| Formula | Method | Remark | Result |
|---|---|---|---|
| c-[C(CHCH2)CCHCHCH]* + O* → c-[C(CHCH2)CCCHCH]* + OH* on Ru(10-15) | harmonic transition-state theory on rev-vdW-DF2 | this method missed its lab check on barriers; the barrier may be too low, as DFT didn't follow the whole path | log10 k_fwd (s⁻¹ per site, unit coverages) at 200 °C -3.8; log10 k_fwd (s⁻¹ per site, unit coverages) at 300 °C -0.9; log10 k_fwd (s⁻¹ per site, unit coverages) at 400 °C 1.2; log10(k_rev/s⁻¹) at 300 °C, per site at unit coverages 2.2 |
| the reaction cyclo[C(CC)CHCH(O)CHCHCH]* → cyclo[C(CC)CCH(O)CHCHCH]* + H* on Mo(111) | harmonic transition-state theory on rev-vdW-DF2 | this method missed its lab check on barriers | log10 of the forward rate coefficient in s⁻¹ at 200 °C 7.0; log10 of the forward rate coefficient in s⁻¹ at 300 °C 8.1; log10 of the forward rate coefficient in s⁻¹ at 400 °C 8.8; log10(k_rev/s⁻¹) at 300 °C, per site at unit coverages 4.2 |